Computed values

An O atom (bonded to 1 Ga and 3 Zn; 3.73 Å from the defect) at an O vacancy with one H 2.6 Å away (charge -1; as H on metal; the missing O was bonded to 1 Ga and 2 Zn; the metals nearest to the vacant site are Zn at 1.4 Å, Zn at 1.5 Å, Zn at 1.8 Å, Ga at 2.5 Å and Zn at 2.9 Å) in amorphous Ga-Zn mixed oxide with a molar Ga-to-Zn ratio of 1:5 was studied in r2SCAN (remark: such values missed their lab check; a learned potential made the glass; it may ionize in a larger cell; metals trap two of the electrons, and in HSE06 such forms are almost never as stable as charge +1), where its ¹⁷O NMR quadrupolar coupling parameter C_Q equals 3.00 MHz and its asymmetry parameter η of the electric field gradient tensor equals 0.65. Within a collision-limit estimate on PBE0-D3(BJ), the gas-phase reaction In(SiCl3)Cl2 → InCl2 + SiCl3 (remark: not checked against measurements) is found to have a log10 of the upper limit to the high-pressure-limit rate constant (s⁻¹) at 300 °C of -2.2 and a log10 of the upper limit to the high-pressure-limit rate constant (s⁻¹) at 400 °C of 1.0. Within LC-ωPBE-D3(BJ)/SMD//B3LYP-D4, the aqueous cleavage of the Ga-O bond of Ga(OH)2(H2O)-OSn(OH)3 (a cluster model of an oxide of In, Ga, Zn or Sn, such as IGZO or ITO) by acid hydrolysis with H3O⁺ (reactants plus 3 explicit H2O, etchant conc. 1 M, hydrolysis route) (remark: this method missed its lab check; a structure keeps a stray imaginary mode; includes the metal's uptake of water; the metal may hold too few waters; forms with a further bridge, which can be much lower, were left out) is found to have a ΔG(separated reactants → reactant complex) at 25 °C of -68.5 kJ mol⁻¹. Within r2SCAN, an O atom (bonded to 2 In and 1 Ga; 2.86 Å from the defect) at an O vacancy (charge 0; the missing O was bonded to 3 In; nearest metals In at 1.8 Å, In at 2.0 Å, In at 2.5 Å, Zn at 3.4 Å and Ga at 3.5 Å) in amorphous In-Ga-Zn-O (In:Ga:Zn = 2:3:1) (remark: not checked against measurements; a learned potential made the glass; with the core hole its sign may differ) is found to have an initial-state O 1s core-level binding energy shift relative to the O average in the defect-free film of -0.01 eV and an initial-state O 1s core-level binding energy shift relative to the same atom in the defect-free structure of 0.15 eV. Within optB88-vdW//rev-vdW-DF2, CH3NH2_ads → CH3NH_ads + H_ads on aluminum-terminated NiAl(100) (remark: the same calculation in rev-vdW-DF2 missed its lab check) is found to have a forward activation barrier from the adsorbed reactant of 0.80 eV and a transition-state energy relative to the gas-phase reactant of -0.69 eV. Within r2SCAN, vacant O site in amorphous In–Sb oxide (In:Sb = 5:1) (averaged across sites) (remark: a learned potential made the glass; probably too shallow; leaves out levels buried in the valence band, so may be too shallow; some of its traps are shallow in r2SCAN, and may ionise in a larger cell) is found to have a filled Kohn-Sham defect level relative to the conduction band minimum, charge 0 of -0.42 eV. Within HSE06, an extra hydrogen atom in an interstitial position near the boundary between HfO2/SiO2 and the (001) face of Si0.75Ge0.25 strained to match silicon (a-SiO2 region, 1.3 Å from interface 1 (top face of Si0.75Ge0.25(001) facing SiO2), 1×Si at q = +1, 1×Si at q = -1) (remark: one site in one model; its rebonding leaves an atom further out short of a bond) is found to have a net spin polarization N↑ − N↓ in charge state 0 of 1 μB, a d(H–Si), shortest bond of the H atom, q = 0 of 1.477 Å, an IAO atomic charge of H for the defect in charge state 0 of -0.16 e and a Hirshfeld spin on the main spin-bearing atom, Si, q = 0 of 0.48 μB. Within LDA, vacancy-compensated Ga-doped Pca2₁ Hf0.25Zr0.75O2, Ga on 12.5% of cation sites and vacancies on 3.12% of O sites (σ = 0, Zr21Hf7Ga4O62 SQS (one configuration), homogeneous P reversal through Pbcm, O anions traversing the metal planes) (remark: the same calculation in r2SCAN+rVV10 missed its lab check; the polar phase is strongly distorted; includes an atom's hop to another site; real films switch at far lower fields) is found to have an Ec,int from the path's maximum slope, forward direction of 16.8 MV/cm and a homogeneous-switching coercive field from the path's steepest slope, backward of 13.5 MV/cm.